| Compound | Space group | Theory | Effective LO phonon energy ħω_LO [meV] |
|---|---|---|---|
| AgPb4O4Cl | P4/n | r2SCAN+rVV10 and r2SCAN | 41 |
| GaAlP2 | R3m | r²SCAN | 54 |
| As2Se3 | C2/m | r2SCAN+rVV10 and r2SCAN | 20 |
| Zn5SeS4 | I-4m2 | r²SCAN | 40 |